formula; case; method; remark; result
stepped Ru(10-15) with one Ru atom at a depth of 0.8 Å replaced by Mg; -; BEEF-vdW on rescaled rev-vdW-DF2 geometries; the same calculation in rev-vdW-DF2 missed its lab check on pure metals; "substitution energy (Mg taken from solid Mg, Ru returned to solid Ru) -0.80 eV; segregation energy (from the like site 3.9 Å deep, negative if this site is favored) -1.21 eV"
Li_Mo substitutional defect in amorphous Mo2C; mean over sites; r2SCAN; "not checked against measurements; a learned potential made the glass"; substitution energy (against bulk Li and bulk Mo) 0.45 eV
one hydrogen atom replacing silicon 2.1 Å into CsCl-type RuSi from the (110) facet terminated by ruthenium and silicon; H sits at the side of the vacancy, whose formation is included; rev-vdW-DF2; this method missed its lab check on pure metals; "substitution energy (H taken from gaseous ½ H2, Si returned to solid Si) 1.97 eV; segregation energy (from the like site 4.2 Å deep, negative if this site is favored) 0.14 eV"
Hf-site V in amorphous Hf41Si11N48; mean over sites; r2SCAN; "not checked against measurements; a learned potential made the glass"; substitution energy (against bulk V and bulk Hf) 1.55 eV